Computed values

trigonal InAlAsSb(11-20) (P3m1), 8.6-Å-thick slab by PBEsol → conduction band minimum below the vacuum level 3.93 eV
rhombohedral ordered Hg0.6Zn0.4Te(11-20) (R3m), 6.7-Å-thick slab by r2SCAN → conduction band minimum below the vacuum level 3.91 eV